Calculated properties

compound  case  functional  remark  result
V_O with added N near the a-Al<sub>2</sub>O<sub>3</sub>/a-InGaZnO<sub>4</sub> interface  at a depth of 2.5 Å in amorphous InGaZnO<sub>4</sub> from interface 2  HSE06  one site in one model; includes a wider rearrangement of the stack; not checked against measurements  energy gain on capture of a free N atom (positive if bound), Fermi level at the a-InGaZnO<sub>4</sub> conduction band minimum 5.07 eV
V_O + N near the interface of a-SiO<sub>2</sub> on a-InGaZnO<sub>4</sub> (model 2)  at a depth of 5.7 Å in amorphous SiO<sub>2</sub> from interface 1  r2SCAN  one site in one model; not checked against measurements  dissociation energy for release of a free N atom, defect charge q = +1 in both initial and final states 3.83 eV; dissociation energy for release of a free N atom, defect charge q = 0 in both initial and final states 4.70 eV; E<sub>bind</sub> of N (isolated-atom reference, positive = stable against loss of the atom), E<sub>F</sub> at the amorphous InGaZnO<sub>4</sub> VBM 3.14 eV; binding energy of N relative to a free N atom (positive if bound), Fermi level at midgap of amorphous InGaZnO<sub>4</sub> 4.65 eV; energy gain on capture of a free N atom (positive if bound), Fermi level at the a-InGaZnO<sub>4</sub> conduction band minimum 4.70 eV